Ag in Fm-3m, Mn on Ag's site; r2SCAN (remark: the same calculation in PBEsol missed its lab check); relaxation volume -1.1 Å³; slope of the formation energy with tensile biaxial strain in the (111) plane 8 meV/%; slope of the formation energy with tensile strain under uniaxial stress along [100] 1 meV/%
dehydrated a-SiO2 (strained, exposed Si sites, 1.4 free OH nm⁻²), C atom (bonded to 2 H and 2 C) of intact adsorbed Si(nPr)(OMe)3, coverage 0.69 per nm²; HSE06 ΔSCF on r2SCAN+rVV10 geometries (remark: its lab check passed, but had no case like this; one small patch, and a learned potential made the glass; the surface is metastable, as it has a lower form); core-level C 1s binding energy (from the vacuum level of the adsorbate-free surface, calibrated to one measured line) 291.32 eV
decomposition of surface-bound Ni(CH2CHCH) to Ni* and CH2CHCH* on Al/Ni-terminated NiAl (110); rev-vdW-DF2; Ni-C distance in the transition state (breaking bond) 2.42 Å; magnitude of the transition state's imaginary frequency (rigid slab) 39 cm-1; net Bader charge on the adsorbate in the transition state -1.62 e; zero-point correction to the forward barrier -0.03 eV
planar-constrained hexagonal h-Ga0.75Sc0.25N with 16.7% of the cations replaced by B, stress-free, one quasi-random Ga28Sc12B8N48 cell; LDA (remark: not checked against measurements); energy relative to the wurtzite phase 239.2 meV per formula unit
gaseous Cu(PF3), name: (trifluorophosphine)copper; ωB97M-V without VV10//ωB97X-D3(BJ); dipole moment 1.84 D
CuAu-I ordered InGaAs2 in P-4m2, interstitial H, In and Ga in alternate (001) planes (the real alloy is mostly random), charge +1; r2SCAN; Bader charge of As (one atom 1.5 Å from the defect's centre) -0.26 e; Bader charge of Ga (one atom 2.0 Å from the defect's centre) 0.66 e; Bader charge of Ga (one atom 3.1 Å from the defect's centre) 0.68 e; Bader charge of As (mean over 2 atoms 3.2 Å from the defect's centre) -0.68 e; Bader charge of In (one atom 3.3 Å from the defect's centre) 0.70 e; Bader charge of In (one atom 3.4 Å from the defect's centre) 0.70 e
low-density amorphous InGaZnO4 (5.53 g/cm³), O atom (bonded to 2 In and 1 Zn; to 3 In without the defect; 1.62 Å from the defect) at an O vacancy (charge +2; the missing O was bonded to 1 In, 1 Ga and 1 Zn; nearest metals Zn at 2.4 Å, In at 2.5 Å, Ga at 2.7 Å, Zn at 3.0 Å and In at 3.2 Å); LAK on r2SCAN geometries (remark: such values missed their lab check; a learned potential made the glass); quadrupole coupling C_Q of ¹⁷O -5.15 MHz
Ga2O3 (amorphous), O atom (bonded to 3 Ga; to 4 Ga without the defect; 2.45 Å from the defect) at an O vacancy holding one H (charge -1; as H on metal; the missing O was bonded to 4 Ga; nearest metals Ga at 1.2 Å, Ga at 1.5 Å, Ga at 3.2 Å, Ga at 3.4 Å and Ga at 3.4 Å); HSE06 on r2SCAN geometries (remark: such values missed their lab check; a learned potential made the glass; metals trap two of the electrons, and in HSE06 such forms are almost never as stable as charge +1); quadrupole coupling C_Q of ¹⁷O 5.50 MHz
wurtzite-type AlN with scandium substituted on 25% of the cation sites, (0001) film at -3% biaxial strain, one quasi-random Al36Sc12N48 cell; r2SCAN+rVV10 (remark: this method missed its lab check); electromechanical coupling kt² 5.8 %
e + CF3CO → CF2CO⁻ + F (gas-phase dissociative attachment, rearranged anion), parent molecule: trifluoroacetyl radical; ωB97M-V//ωB97X-D3(BJ) (remark: not checked against measurements); thermochemical threshold energy at 0 K 2.50 eV
beta-Si3N4 in P63/m, vacancy of N next to a vacancy of Si, on the N site with 3 Si neighbours at a mean 1.73 Å, net spin 3 μB at charge +2 and 2 μB at charge +1; r2SCAN (remark: the same atoms are lower as another defect; the spin is unsure; one charge would lose its carrier to a band); mass-weighted displacement ΔQ between the charge states (+2/+1) 1.14 amu^½ Å; largest displacement of an atom between the charge states (+2/+1) 0.16 Å
Al(N(CH3)2)Br on the Al/Sc-terminated Al3Sc(111) surface; rev-vdW-DF2; net Bader charge on the adsorbate -0.42 e; work function change on adsorption (one adsorbate per 1.16 nm²) 0.07 eV; highest harmonic wavenumber of the adsorbate 2976 cm-1
amorphous Ta2O5 with 4.7 OH per nm², reaction Ru(tmm)(CO)3 → Ru(tmm)(CO)2* + CO (Ru(tmm)(CO)3 = tricarbonyl(trimethylenemethane)ruthenium) at a full inhibitor layer of ethanol (bound by EtOH + OH* → C2H5O* + H2O; 4.7 per nm²), 1.27 nm² cell, gas at 10 Pa; transition-state theory on ωB97M-V//r2SCAN+rVV10 (remark: not checked against measurements; a surface atom is drawn up, over an unknown barrier; from a constrained structure, not a true saddle; one patch of a glass that a learned potential made; the final products' energy is unknown; the slab has a lower form; with estimated vibrations); log10 of the net rate per site in s⁻¹, ignoring competing reactions (150 °C) -39.1; log10 of the net rate per site in s⁻¹, ignoring competing reactions (250 °C) -31.8; log10 of the net rate per site in s⁻¹, ignoring competing reactions (350 °C) -26.8
gaseous V(OH)2, name: dihydroxovanadium; binary-encounter-Bethe (BEB) theory on Hartree-Fock orbitals with an ωB97M-V threshold (remark: not checked against measurements; Hartree-Fock's electronic state may differ from DFT's); total electron-impact ionization cross section at 8 eV 0.0133 Å²; total electron-impact ionization cross section at 10 eV 0.136 Å²; total electron-impact ionization cross section at 12 eV 0.253 Å²; total electron-impact ionization cross section at 15 eV 0.934 Å²; total electron-impact ionization cross section at 20 eV 2.34 Å²; total electron-impact ionization cross section at 30 eV 4.44 Å²
SiO2 on pseudomorphic Si0.75Ge0.25(110) with the in-plane lattice constant of Si, Si dangling bond (backed by three Si, a centre of the Pb family) near the interface, 0.9 Å into the Si0.75Ge0.25 from interface 1, total charge 0, reaction: Si• + HCl → Si-Cl + H; HSE06 (remark: one path at one site in one model; the released atom ends up bonded, not free; not checked against measurements); energy of the initial state relative to the neutral dangling bond alone and HCl in the gas 1.11 eV; energy of the transition state relative to the neutral dangling bond alone and HCl in the gas 1.38 eV; reaction energy from separated reactants to separated products 0.83 eV
clean W(110), reaction Mo(C6H6)2 → C12H11Mo* + H* (by C-H scission) at a full inhibitor layer of aniline (bound by aniline → C6H6N* + ½ H2; 2.0 per nm²), 1.48 nm² cell, gas at 10 Pa; transition-state theory on optB88-vdW//r2SCAN+rVV10 (remark: not checked against measurements; a spectator ligand has slipped on or left its metal; an unconfirmed saddle; other bonds change too; with estimated vibrations); Arrhenius activation energy of the reaction from the adsorbed state (250 °C) 1.23 eV; log10 of the rate constant of the reaction from the adsorbed state in s⁻¹ (250 °C) 0.1; log10 of the reverse rate constant in s⁻¹ (250 °C) 10.6